formula	space group	method	remark	alloy formation enthalpy from the P6̄m2 parent compounds Mo₃Ir₂Ni and W₃Ir₂Ni [meV atom⁻¹]
Mo3W3Ir4Ni2	Imm2	HSE	doubtful: it includes the strain energy of another functional's geometry	0.032